First-principles data

| Compound | Symmetry | System | Method | Remark | Result |
|---|---|---|---|---|---|
| FeSi-type RuSi | P213 | -1.5% biaxial strain in the (001) plane | LDA | - | E$_{strain}$ 6.245 meV per atom; mean biaxial stress (tension positive) -5.367 GPa |
| Sn$_{3}$Cu$_{2}$Ni$_{6}$Pd | P$\bar{3}$m1 | (0001) plane strained biaxially by -3% | PET-OMat-S (machine-learned potential) | - | E$_{strain}$ 24.13 meV per atom; mean biaxial stress (tension positive) -9.689 GPa |
| YbH2 | Pnma | -1% uniaxial strain along [100] | PBEsol | 4f levels left out | E$_{strain}$ 0.252 meV per atom; σ (uniaxial, tension positive) -0.662 GPa |
| Mn$_{2}$MgS$_{4}$ | Fd$\bar{3}$m | -1.5% [110] uniaxial strain | PET-OMat-S (machine-learned potential) | - | E$_{strain}$ -4.916 meV per atom; σ (uniaxial, tension positive) 2.299 GPa |
| cubic TiBaO$_{3}$ | Pm$\bar{3}$m | +3% biaxial strain parallel to (001), zero out-of-plane strain | rigid-ion Morse (force field) | - | E$_{strain}$ 23.25 meV per atom; mean biaxial stress (tension positive) 8.926 GPa |
| defect chalcopyrite Ga$_{2}$CdTe$_{4}$ | - | (001) plane strained biaxially by +1.2% | PBEsol | - | E$_{strain}$ 0.906 meV per atom; mean biaxial stress (tension positive) 0.410 GPa |
| MoWS$_{3}$Te | P3m1 | (0001) plane strained biaxially by +1.5% | PET-OMat-S+D3(BJ) (machine-learned potential) | - | E$_{strain}$ 6.377 meV per atom; mean biaxial stress (tension positive) 3.509 GPa |
| Bi$_{2}$Te$_{3}$ | - | 2D slab, in-plane ε$_{xx}$ = ε$_{yy}$ = +1.5% | PET-OMAD-S (machine-learned potential) | - | E$_{strain}$ 2.527 meV per atom; average in-plane stress (tensile positive) 0.799 N/m |
| GaIn$_{3}$Sc$_{2}$N$_{6}$ | Cm | +2.4% biaxial strain parallel to (001), zero out-of-plane strain | PET-MAD-S 1.6 (machine-learned potential) | - | E$_{strain}$ 17.93 meV per atom; mean biaxial stress (tension positive) 9.608 GPa |
| SnSiO$_{4}$ | C2 | (010) plane strained biaxially by -2.4% | MACE-MPA-0+D3(BJ) (machine-learned potential) | - | E$_{strain}$ 3.818 meV per atom; mean biaxial stress (tension positive) -1.376 GPa |
| rock-salt SnSb | Fm-3m | -1% uniaxial strain along [001] | MACE-MPA-0 (machine-learned potential) | - | E$_{strain}$ 1.125 meV per atom; σ (uniaxial, tension positive) -1.253 GPa |
| fluorite CdF2 | Fm-3m | -2.4% biaxial strain in the (001) plane | PBEsol | - | E$_{strain}$ 9.523 meV per atom; mean biaxial stress (tension positive) -4.965 GPa |
| Ge9Si | I-4m2 | -1.2% biaxial strain in the (001) plane | r²SCAN | - | E$_{strain}$ 3.273 meV per atom; mean biaxial stress (tension positive) -1.218 GPa |
| Si$_{2}$N$_{2}$O | Cmc2$_{1}$ | (001) plane strained biaxially by -1.5% | PET-MAD-S 1.6 (machine-learned potential) | - | E$_{strain}$ 5.246 meV per atom; mean biaxial stress (tension positive) -4.647 GPa |
| Sr2HfTiO6 | P4/m | -1.5% uniaxial strain along [001], other dimensions held | SevenNet-0 (machine-learned potential) | - | E$_{strain}$ 3.222 meV per atom; σ (uniaxial, tension positive) -5.338 GPa |
| Li$_{4}$Mg$_{2}$SiSn | Cmm2 | uniaxial ε_[001] = +2%, ε$_{⊥}$ = 0 | PBEsol | - | E$_{strain}$ 1.120 meV per atom; σ (uniaxial, tension positive) 1.194 GPa |
| MoWS$_{2}$Se$_{2}$ | P$\bar{6}$m2 | (0001) plane strained biaxially by -1% | PBEsol+D3(BJ)-ATM | - | E$_{strain}$ 3.180 meV per atom; mean biaxial stress (tension positive) -2.926 GPa |
| Ti$_{4}$CaS$_{8}$ | R$\bar{3}$m | -1% [11$\bar{2}$0] uniaxial strain | PET-OMat-S (machine-learned potential) | - | E$_{strain}$ 0.668 meV per atom; σ (uniaxial, tension positive) -1.062 GPa |
| Ni$_{9}$PtFeMn | Amm2 | +3% [100] uniaxial strain | PET-OMat-S (machine-learned potential) | - | E$_{strain}$ 4.512 meV per atom; σ (uniaxial, tension positive) 4.322 GPa |
| AuAg3 | Cmmm | +3% uniaxial strain along [001], other dimensions held | EAM (force field) | - | E$_{strain}$ 7.185 meV per atom; σ (uniaxial, tension positive) 4.226 GPa |
| beta-Si$_{3}$N$_{4}$ | - | +3.6% [11$\bar{2}$0] uniaxial strain | GFN1-xTB (tight binding) | - | E$_{strain}$ 10.65 meV per atom; σ (uniaxial, tension positive) 8.527 GPa |
| BiSbSe$_{3}$ | - | 2D slab, uniaxial ε = +1% along the shortest lattice translation | PBEsol | - | E$_{strain}$ 0.484 meV per atom; uniaxial stress as force per unit width (positive for tension) 0.630 N/m |
| Ge7Si3 | R3m | -1.5% biaxial strain in the (0001) plane | PBEsol | - | E$_{strain}$ 6.194 meV per atom; mean biaxial stress (tension positive) -2.994 GPa |
| 1T-HfSe2 | P-3m1 | +1.6% biaxial strain in the (0001) plane, other dimensions held | PET-OMAD-S+D3(BJ) (machine-learned potential) | - | E$_{strain}$ 4.791 meV per atom; mean biaxial stress (tension positive) 2.095 GPa |